compound; space group; case; method; remark; result
Hf2FeIr3; Cmmm; -; N12; -; "mean density of states in a window of roughly ±0.2 eV centred on E_F 0.745 states/eV per atom; spin polarization ratio near the Fermi energy -34.29 %; maximum atom-resolved spin moment 1.854 μ_B"
Nb2Ru7Co; P3m1; -; r²SCAN; -; "mean density of states in a window of roughly ±0.2 eV centred on E_F 0.864 states/eV per atom; spin polarization ratio near the Fermi energy -6.02 %; maximum atom-resolved spin moment 1.592 μ_B"
ZrSnSe4; -; sheet, -1% biaxial strain in its plane; LDA (VWN)+SOC; -; mean density of states in a window of roughly ±0.2 eV centred on E_F 0.220 states/eV per atom
Mn2Ni3; R-3m; -; GGA-PBEsol; doubtful: the run may have ended in a false, metastable or unconverged electronic or spin state; "mean density of states in a window of roughly ±0.2 eV centred on E_F 1.883 states/eV per atom; maximum atom-resolved spin moment 0.010 μ_B; spin polarization ratio near the Fermi energy -3.13 %"
Zr4C2AsSe; P-6m2; on the lattice of Ti4C2AsSe; r²SCAN; -; mean density of states in a window of roughly ±0.2 eV centred on E_F 0.321 states/eV per atom
Mo2PtCo5; Amm2; -; r²SCAN; -; "mean density of states in a window of roughly ±0.2 eV centred on E_F 0.635 states/eV per atom; spin polarization ratio near the Fermi energy 21.18 %; maximum atom-resolved spin moment 1.051 μ_B"
HfPd7; Fm-3m; at 3 GPa; OFR2; -; mean density of states in a window of roughly ±0.2 eV centred on E_F 0.878 states/eV per atom
RuCuAl3; I4mm; +6.75% shear strain between [110] and [001]; MS2; -; "mean density of states in a window of roughly ±0.2 eV centred on E_F 0.214 states/eV per atom; E_strained − E_unstrained 21.50 meV per atom; shearing stress (τ) 7.682 GPa"
Ta4N3; I4/mmm; -; BLYP; -; mean density of states in a window of roughly ±0.2 eV centred on E_F 0.301 states/eV per atom
Nb3CN2; Immm; +3% shear strain between [010] and [001]; r2SCAN+rVV10; -; mean density of states in a window of roughly ±0.2 eV centred on E_F 0.353 states/eV per atom
Ta2AuAl; I4/mmm; -; HSE06; -; "mean density of states in a window of roughly ±0.2 eV centred on E_F 0.344 states/eV per atom; mean carrier speed at the Fermi energy 6.972 10⁵ m/s"
Sr4PdAg3; R-3m; -; HSE06; -; "mean density of states in a window of roughly ±0.2 eV centred on E_F 0.608 states/eV per atom; G_VRH 11.98 GPa; isotropic Young's modulus in the Voigt–Reuss–Hill (VRH) scheme 31.47 GPa; elastic stiffness c11 43.08 GPa; elastic stiffness c12 21.25 GPa; elastic stiffness c13 19.17 GPa"
La4SnSbTe2; P2/m; -; HSE06; -; "mean density of states in a window of roughly ±0.2 eV centred on E_F 0.275 states/eV per atom; G_VRH 31.11 GPa; isotropic Young's modulus in the Voigt–Reuss–Hill (VRH) scheme 78.28 GPa; VRH Poisson's ratio 0.258; longitudinal sound speed in the polycrystalline material 3.895 km s⁻¹; aggregate shear-wave velocity V_S 2.224 km s⁻¹"
CrCu3; Pm-3m; -; LAK; not the ground state; "mean density of states in a window of roughly ±0.2 eV centred on E_F 0.389 states/eV per atom; mean carrier speed at the Fermi energy 5.936 10⁵ m/s; spin polarization ratio near the Fermi energy -18.26 %; maximum atom-resolved spin moment 3.768 μ_B"
Zn2GaMg; Pmma; +2% uniaxial strain along [001]; MS-PBEl; -; mean density of states in a window of roughly ±0.2 eV centred on E_F 0.312 states/eV per atom
NaLaTa2O6; Fm-3m; -; LDA; -; mean density of states in a window of roughly ±0.2 eV centred on E_F 0.290 states/eV per atom